Simulation summary

SiMe4 adsorbed on 4H-SiC(0001), with one H on each top Si atom, coverage 1.02 per nm², intact by r2SCAN+rVV10 → shortest nonbonded distance from adsorbate H to surface H 2.48 Å